{"compound": "(101) surface of α-cristobalite SiO₂ with 4.9 Q³ silanols/nm²", "system": "gain peak (mostly the O-H stretch of OH bonded to C and Hf) in the infrared difference spectrum (after less before, reacting groups only, field normal to the surface, 20 cm-1 line width) of the step O-HfCl3* + glycol → O-HfCl2(OCH2CH2OH)* + HCl (earlier: HfCl4 binds at O-H and loses Cl as HCl), cell area 1.6 nm²", "method": "r2SCAN+rVV10", "remark": "such values missed their lab check in r2SCAN+rVV10; the product may have lower forms", "harmonic vibrational frequency [1/cm]": 3759}